First-principles data

[r²SCAN] rutile GeO2 (space group P4_2/mnm, No. 136), arsenic–silicon complex (As_Ge–Si_Ge), charge -1, C2v symmetry, local vibrational mode: the only one, in a phonon gap (remark: may lie within the host's longitudinal optical band): share of the mode's kinetic energy (on an O 1.88 Å from the defect's Si, the higher in share of 2 such) = 0.14, share of the mode's kinetic energy (on an O 1.88 Å from the defect's Si, the lower in share of 2 such) = 0.11, share of the mode's kinetic energy (on the defect's Si) = 0.10, share of the mode's kinetic energy (on a nearby Ge) = 0.07, share of the mode's kinetic energy (on an O 1.79 Å from the defect's Si, the higher in share of 2 such) = 0.04, share of the mode's kinetic energy (on an O 1.79 Å from the defect's Si, the lower in share of 2 such) = 0.04
[r²SCAN] wurtzite GaN (space group P63mc), B on Ga's site next to Sc on Ga's site, charge 0, Cs symmetry, local vibrational mode: the highest of 6: share of the mode's kinetic energy (on the defect's B) = 0.50, share of the mode's kinetic energy (on an N 1.65 Å from the defect's B) = 0.09, share of the mode's kinetic energy (on an N 1.64 Å from the defect's B) = 0.09, share of the mode's kinetic energy (on an N 1.75 Å from the defect's B) = 0.06, share of the mode's kinetic energy (on an N 1.61 Å from the defect's B) = 0.04, angle of the motion from the c axis (for the defect's B) = 11 degrees
[r²SCAN] monoclinic ZrO2 (space group P21/c), N on O's site next to Si on Zr's site, charge -1, at a 4-fold site of O, C1 symmetry, local vibrational mode: the 3rd highest of 3, shared by the defect's Si and N (remark: may lie within the host's longitudinal optical band): share of the mode's kinetic energy (on the defect's Si) = 0.32, share of the mode's kinetic energy (on the defect's N) = 0.24, share of the mode's kinetic energy (on an O 1.69 Å from the defect's Si) = 0.23, share of the mode's kinetic energy (on an O 1.67 Å from the defect's Si) = 0.04
[r²SCAN] GaAs, nitrogen–tellurium complex (N_As–Te_As), charge +1, Cs symmetry, local vibrational mode: the 2nd highest of 3: share of the mode's kinetic energy (on the defect's N) = 0.94, angle of the motion from a ⟨110⟩ direction (for the defect's N) = 0 degrees
[r²SCAN] InP, carbon–vacancy complex (C_P–V_P), charge +2, Cs symmetry, local vibrational mode: the 2nd highest of 3: share of the mode's kinetic energy (on the defect's C) = 0.95, share of the mode's kinetic energy (on an In 2.23 Å from the defect's C, the higher in share of 2 such) = 0.02, share of the mode's kinetic energy (on an In 2.23 Å from the defect's C, the lower in share of 2 such) = 0.02, angle of the motion from a ⟨110⟩ direction (for the defect's C) = 0 degrees